First-principles data

| Formula | System | Theory | Remark | E(adsorbed products) − E(separated reactants) [eV] |
|---|---|---|---|---|
| amorphous HfO₂ with 6.7 OH per 100 Å² of surface | reaction O-[C5H10F3Si]* + Hf(NMe2)4 → O-Hf(NMe2)3* + [C5H10F3Si]NMe2 (Hf(NMe2)4 = tetrakis(dimethylamido)hafnium) at a full inhibitor layer of (dimethylamino)dimethyl(3,3,3-trifluoropropyl)silane (bound by SiMe2(C2H4CF3)(NMe2) + H* → SiC5H10F3* + C2H7N; 1.7 per nm²), 1.19 nm² of surface per supercell | r2SCAN+rVV10 | not checked against measurements; one patch of a glass that a learned potential made; other bonds change too | -0.72 |